First-principles data

Within GAM, Pd5Ni (space group R32) is found to have a near-Fermi-level density of states (DOS, window half-width ≈ 0.2 eV) of 1.785 states/eV per atom, a near-EF spin polarization of -80.40 % and a highest spin magnetic moment among all atomic sites of 1.020 Bohr magnetons.

the (100) SrAu2ZnGa surface (space group I-4m2) (8.6 Å film) was studied in PBEsol (remark: doubtful), where its near-Fermi-level density of states (DOS, window half-width ≈ 0.2 eV) equals 0.495 states/eV per atom.

Within PBEsol, the (001) Sc5PS4 surface (space group Immm) (9.1 Å film) is found to have a near-Fermi-level density of states (DOS, window half-width ≈ 0.2 eV) of 0.646 states/eV per atom.

The (110) surface of V3W6Cr2 (space group C2/m) (8.5 Å film) was studied in r²SCAN+rVV10, where its near-Fermi-level density of states (DOS, window half-width ≈ 0.2 eV) equals 0.764 states/eV per atom.

Within optPBE-vdW, the (010) Pd2Cu3Ga8 surface (space group Cmmm) (12.3 Å film) (remark: doubtful) is found to have a near-Fermi-level density of states (DOS, window half-width ≈ 0.2 eV) of 0.284 states/eV per atom.

the (10-10) NbMo6 surface (space group R-3) (3.4 Å film) was studied in HSE06, where its near-Fermi-level density of states (DOS, window half-width ≈ 0.2 eV) equals 0.911 states/eV per atom.

Within HISS+SOC, a slab cut parallel to the (110) plane of MgScZr2 (about 9 Å thick, with Cd for the outermost Mg) is found to have a near-Fermi-level density of states (DOS, window half-width ≈ 0.2 eV) of 0.949 states/eV per atom.

The (101) surface of Ti2Ag (space group I4/mmm) (5.6 Å film) was studied in LDA, where its near-Fermi-level density of states (DOS, window half-width ≈ 0.2 eV) equals 1.544 states/eV per atom.

Within BEEF-vdW, the (110) ScFeIrRh surface (space group F-43m) (8.7 Å film) is found to have a near-Fermi-level density of states (DOS, window half-width ≈ 0.2 eV) of 0.647 states/eV per atom, a near-EF spin polarization of -19.01 % and a highest spin magnetic moment among all atomic sites of 3.120 Bohr magnetons.

Within HSE06, ordered InP0.8As0.2 (space group R-3m) (remark: doubtful) is found to have a near-Fermi-level density of states (DOS, window half-width ≈ 0.2 eV) of 0.344 states/eV per atom.

the (001) Li2CuSn2 surface (space group I4_1/amd) (9.6 Å film) was studied in HSE06, where its near-Fermi-level density of states (DOS, window half-width ≈ 0.2 eV) equals 0.447 states/eV per atom.

the (100) HfNi2B2 surface (space group I4/mmm) (5.1 Å film) was studied in PBEsol, where its near-Fermi-level density of states (DOS, window half-width ≈ 0.2 eV) equals 0.865 states/eV per atom.